r²SCAN Berry phase and orbital centroids predicts that hBN with C on B(-1,0) B(1,1) N(0,0) N(1,0) and O on N(0,-1) and Be on B(0,-1) at (−1, −1)% strain has a change in permanent dipole moment Δμ of 12.2 D.